| Formula | Symmetry | Theory | Result |
|---|---|---|---|
| RbLiPb2Te3 | R3m, no. 160 | r2SCAN, of the electrons alone, at long wavelengths | birefringence δ 0.757; real part of the refractive index 3.086 |
| CdSb2O6 | P-31m, no. 162 | r2SCAN meta-GGA | maximum eigenvalue of the hole effective-mass tensor 13.57 m_e; VB1–VB2 splitting at the VBM 0.32 eV; minimum vertical separation between the two lowest conduction bands near the CBM 4.05 eV; minimum VB1–VB2 splitting over states near the VBM 0.05 eV |
| Zr3TaCN3 | Pm-3m, no. 221 | r2SCAN meta-GGA | net magnetic moment μ 0.00 μ_B/atom |
| Li3BO3 | P63/m, no. 176 | r2SCAN+rVV10 | density ρ 1.81 g/cc; energy relative to the most stable decomposition products 27 meV per atom; atomisation energy per atom 5.23 eV/atom |